DFT results

Task: estimate the r2SCAN+rVV10 result for HfSnS2Se2 (Cm) (remark: doubtful: it includes the strain energy of another functional's geometry).
Answer: formation enthalpy -1.06 eV per atom

Q: What does rMGGAC give for MgCaSrPSb (Cmc2$_1$, No. 36) (at the lattice parameters of SrCaMgAsSb)?
A: The theoretical smallest direct gap is 1.712 eV.

Task: estimate the DFT-r2SCAN result for Ti6Zn2C (P-62m).
Answer: formation enthalpy -0.28 eV per atom

Task: estimate the LAK result for LaLu$_4$AgS$_8$ (lanthanum lutetium silver sulfide) (R3m, No. 160).
Answer: theoretical smallest direct gap 2.495 eV